Simulation summary

crystal	case	functional	remark	shortest HB length r_HB (H to acceptor, accepted from N–H) [angstrom]	shortest HB length r_HB (H to acceptor, accepted from O–H) [angstrom]	perpendicular height above the outermost heavy atom of the adsorbate-free substrate [angstrom]
(10-10) surface of AlN with one OH group bound to each outermost aluminum atom and one hydrogen atom to each outermost nitrogen atom	Br atom (no bond to the surface; accepting 2 H bonds from N, accepting 2 H bonds from O) of reacted HBr (split into Br (with no bond to the surface) and H (on O)), adsorbed at an areal density of 1.08/nm²	r²SCAN+rVV10	the surface is metastable, as it has a lower form; other products may be lower	2.44	1.99	1.4